Calculations on the (10-11) surface of Au4Ag (space group R-3m) (5.0 Å film) with PBE yield a near-Fermi-level density of states (DOS, window half-width ≈ 0.2 eV) of 0.318 states/eV per atom.